- Ca3 Mo1 O6 (R-3c, rhombohedral), element: Li: DFT-r2SCAN calculated band gap once filled with Li 0.00 eV
- Ni1 O8 Tc2 (P-3, trigonal), element: Li: r2SCAN+U calculated band gap once filled with Li 0.00 eV